Calculated properties

Task: estimate the r²SCAN result for CuPrSe2(110) (P2_1/c).
Answer: surface energy 0.56 J/m2

Q: What does r²SCAN give for Ni2As (P-62m)?
A: The net magnetic moment is 0.00 μB/atom.

Q: What does r²SCAN+D3 give for the (011) surface of BiTeSe4 (P2/m)?
A: The work function is 5.07 eV.

Q: What does r²SCAN-L give for ordered Hf0.25Ti0.75N (Pm-3m)?
A: The volume is 10.2 Å³/atom.

Q: What does r²SCAN give for the H_i defect in Ni5Si2 (Cccm)?
A: The binding energy of one added H atom is -0.01 eV, the volume that one added H atom takes up is 2.1 Å³ and the change of the cell's net moment with one H atom added is 0.00 μB.

Task: estimate the r²SCAN result for InSiS3 (R-3).
Answer: shear modulus 16 GPa and Young's modulus 40 GPa

Q: What does r²SCAN give for the (112) surface of Zr2TiRh3 (Immm)?
A: The work function is 4.15 eV.

Q: What does r²SCAN, against HSE06's band edges give for interstitial C in BeGeN2 (Pna21)?
A: The defect's donor level, below the conduction-band bottom is 3.09 eV, the defect's acceptor level, above the valence-band top is 3.18 eV and the defect's deepest level, from the nearer band edge is 1.94 eV.

Task: estimate the r²SCAN result for the (011) surface of Zr3GaC (Cmcm) (remark: on (011), with the saddle 0.98 eV below the gas).
Answer: barrier to splitting gaseous H2O in r2SCAN 0.00 eV

Task: estimate the r²SCAN+rVV10, against HSE06's band edges result for the As_S defect in orthorhombic germanium(II) sulfide.
Answer: defect's acceptor level, above the valence-band top 0.07 eV and defect's deepest level, from the nearer band edge 0.07 eV

Task: estimate the r²SCAN result for Os4Zr11 (Fm-3m) (remark: the magnetic order is undecided).
Answer: net magnetic moment 0.01 μB/atom

Task: estimate the r²SCAN result for Al2Mg2S5 (P-3m1).
Answer: density 2.40 g/cm³, energy above competing phases 22 meV/atom and cohesive energy 4.25 eV/atom

Q: What does derived from a search for surface states (r²SCAN) give for WCaSr2O6 (Pmmn) (remark: the crystal distorts in a learned potential)?
A: The share of the crystal's semilocal gap that the face keeps is 80 %.

Task: estimate the HSE result for BiLuSrBaO6 (Pc).
Answer: computed least direct gap 3.64 eV and computed band gap with spin-orbit coupling 3.44 eV

Task: estimate the r²SCAN+rVV10 result for Cu2Pt3Sr (P6/mmm).
Answer: shear modulus 70 GPa and Young's modulus 184 GPa

Task: estimate the r²SCAN result for Hf4SiN3(20-23) (P6_3/mmc).
Answer: surface energy 1.93 J/m2

Q: What does G0W0 with spin-orbit coupling give for Sn8O40TeS7 (C2)?
A: The computed band gap is 5.46 eV.

Q: What does r²SCAN+rVV10 give for the (20-1) surface of Ca2Cl3F (C2/m)?
A: The semilocal electron affinity is 2.29 eV and the semilocal ionisation energy is 7.78 eV.

Task: estimate the derived from HSE06, and from the study of self-trapping (r²SCAN, with the carrier's self-interaction removed), with any spin-orbit correction result for K2SnO3 (Pnma).
Answer: computed band gap, with any spin-orbit shift, less the depth of the self-trapped hole's level 2.07 eV

Q: What does r²SCAN give for Al7Ba2Si (P-4m2)?
A: The computed band gap is 0.00 eV.

Task: estimate the r²SCAN+U result for Li2Zn5Si5O16 (P1).
Answer: bulk modulus 65 GPa

Q: What does r²SCAN+U+rVV10 give for the (213) surface of EuMoO4 (I41/a)?
A: The work function is 4.46 eV.

Task: estimate the r²SCAN, for its lowest face result for NiSc2Si (Amm2).
Answer: surface energy 1.09 J/m² and work function 3.25 eV

Q: What does r²SCAN give for Sr9Ca17CdO27 (R3m)?
A: The formation energy is -3.04 eV/atom.

Q: What does r²SCAN+U with 1 eV on Co give for the (10-1) face of cobalt(IV) oxide (CoO2) (C2/m) (on: anion, u: Co 1)?
A: The adsorption energy of H on an anion is -2.44 eV.

Task: estimate the r²SCAN+rVV10 result for the Va_Cd⁰ defect in ordered Mg0.25Cd0.75Se (P-43m) (Cd-rich regime).
Answer: formation energy 4.01 eV

Q: What does the study of adsorption in HSE06 (starting from r²SCAN's structures) give for the (101) surface of LaCu (Pnma)?
A: The adsorption energy of H by HSE06 is -0.683 eV.

Q: What does r²SCAN+rVV10 give for Sn15CrTe16 (Im-3m)?
A: The computed band gap is 0.00 eV.

Task: estimate the r²SCAN result for MoTiS3 (P2_1/m).
Answer: energy of the cheapest swap of two unlike atoms 0.58 eV

Task: estimate the r²SCAN result for the (101) surface of Zr7Pt10 (Cmce).
Answer: surface energy 1.88 J/m2

Q: What does r²SCAN give for the (100) surface of ErIrGa (Pnma)?
A: The work function is 2.86 eV.

Task: estimate the DFT-LDA result for VPb31Se32 (Pm-3m).
Answer: bulk modulus 59 GPa